Simulation summary

Task: estimate the DFT-PBEsol result for ZnCdGaAl₃O₈ (R3m, #160) (-0.75% equibiaxial strain in (0001)).
Answer: min. optical phonon freq. at Γ (imag. as negative) 148.4 1/cm

Task: estimate the rigid-ion Morse (force field) result for Ba₃SnTi₂O₉ (Cmmm, #65).
Answer: min. optical phonon freq. at Γ (imag. as negative) 94.23 1/cm